DFT-r2SCAN gives V2TiC3 [C2/m, #12] a ΔEf of -0.69 eV atom⁻¹.
DFT-r2SCAN predicts that RaMn2Sb2 [I4/mmm] has a total magnetic moment per atom of 0.00 μ_B/atom.
DFT-r2SCAN gives FeMn2AsO6 [P2_1/c, #14] a volume per atom of 9.9 Å³/atom.
diffusion Monte Carlo on cohesion (with LDA's fixed nodes, against r²SCAN) gives glaserite-type K3Na(SeO4)2 [P-3m1] a DMC correction to the cohesive energy of 0.00 eV atom⁻¹.